Calculated properties

C₅H₁₀N₁₀O₂ [P1̄, No. 2] / HISS / calculated Eg (direct): 5.154 eV / orientationally averaged effective hole mass (harmonic average): 4.099 m_e
ScSb3Se4Te2 [Cm], -3% uniaxial strain along [010] / r2SCAN+D3(BJ) / me*: 0.33 m_e